{"compound": "monoclinic Be2Cd2Se3S", "space_group": "Cm", "method": "HSE06", "calculated smallest direct gap [eV]": 2.448, "hole mass (harmonic mean over directions) [m_e]": 0.409}
{"compound": "NaMnSb", "space_group": "P4/nmm", "system": "-0.5% uniaxial strain along [100]", "method": "HSE06", "volume [Å³/atom]": 27.1}
{"compound": "tetragonal BaSrCl4", "space_group": "P4/nmm", "system": "superlattice period 2 + 2", "method": "PET-MAD-S 1.6 (machine-learned potential)", "shear modulus (Hill average) [GPa]": 13.24, "Young's modulus (Hill average) [GPa]": 35.30, "Poisson's ratio (Hill average)": 0.333, "longitudinal speed of sound in a polycrystal [km/s]": 3.995, "transverse speed of sound in a polycrystal [km/s]": 2.000, "elastic Debye temperature [K]": 213.4}
{"compound": "tetragonal In2B2AsSb3", "space_group": "P-4m2", "method": "PBEsol", "elastic constant C33 [GPa]": 108.2, "elastic constant C44 [GPa]": 35.90, "Poisson's ratio (Hill average)": 0.319, "Vickers hardness (empirical estimate) [GPa]": 4.240, "longitudinal speed of sound in a polycrystal [km/s]": 4.196, "transverse speed of sound in a polycrystal [km/s]": 2.164}
{"compound": "orthorhombic ZrMoS4", "space_group": "Pmmn", "method": "LDA", "density of states within about 0.4 eV of the Fermi level [states/eV per atom]": 0.596}
{"compound": "Ga2BP3", "space_group": "Cmc21", "system": "-1.5% uniaxial strain along [010]", "method": "r2SCAN", "lowest optical phonon at the zone centre (negative if imaginary) [cm⁻¹]": 104.0, "mean electronic relative permittivity": 9.732, "long-wavelength refractive index (mean over directions)": 3.119}
{"compound": "tetragonal SrAg2Si2", "space_group": "I4/mmm", "system": "cell parameters taken from SrAg2Zn2", "method": "PBEsol", "resistivity from phonons at 300 K (in the basal plane) [μΩ cm]": 17.39, "resistivity from phonons at 300 K (along c) [μΩ cm]": 9.824, "electron-phonon coupling constant λ": 0.357, "electrons' mean free path at 300 K [nm]": 10.79}
{"compound": "BaCaAuSb", "space_group": "F-43m", "method": "WC", "remark": "without LO-TO splitting", "top optical phonon [cm-1]": 132}
{"compound": "orthorhombic Zr2Fe2Al", "space_group": "Immm", "system": "uniaxial strain ε = +3% along [100]", "method": "r2SCAN", "lattice constant a [Å]": 4.202, "lattice constant b [Å]": 5.129, "lattice constant c [Å]": 7.547, "density [g/cm³]": 6.558, "mean distance to the nearest neighbour [Å]": 2.416, "shortest distance from Al to its first shell of neighbours [Å]": 2.589}
{"compound": "tetragonal ZrIr2Zn", "space_group": "P4/mmm", "method": "vdW-DF3-opt1", "volume [Å³/atom]": 15.4}
{"compound": "YZr2Rh3", "space_group": "P4/mmm", "method": "PBEsol", "remark": "without LO-TO splitting", "top optical phonon [cm-1]": 204}
{"compound": "monoclinic NaAlSe2", "space_group": "C2", "system": "uniaxial strain ε = +1.2% along [010]", "method": "r2SCAN", "lattice constant a [Å]": 6.000, "lattice constant b [Å]": 14.34, "lattice constant c [Å]": 6.922, "density [g/cm³]": 2.320, "mean distance to the nearest neighbour [Å]": 2.533, "shortest distance from Al to its first shell of neighbours [Å]": 2.391}
{"compound": "rhombohedral ZrTi2RuN4", "space_group": "R3m", "method": "PET-OMAD-S (machine-learned potential)", "energy of formation [eV/atom]": -1.34}
{"compound": "SrMgAu5", "space_group": "I-4m2", "method": "PET-MAD-S 1.6 (machine-learned potential)", "volume [Å³/atom]": 20.3}
{"compound": "C", "space_group": "Fd-3m", "system": "+1.12% shear strain between [001] and [110]", "method": "r²SCAN+D3(BJ)-ATM", "lowest optical phonon at the zone centre (negative if imaginary) [cm⁻¹]": 1313, "mean electronic relative permittivity": 5.785, "long-wavelength refractive index (mean over directions)": 2.405, "measured": "unstrained C (diamond, Fd-3m): electronic permittivity 5.66 (square of optical refractive index), refractive index 2.4 (293 K)"}
{"compound": "rhombohedral CB4Cl6O", "space_group": "R3m", "system": "external pressure of 1.5 GPa", "method": "r²SCAN+D3(BJ)", "remark": "without LO-TO splitting", "top optical phonon [cm-1]": 2207}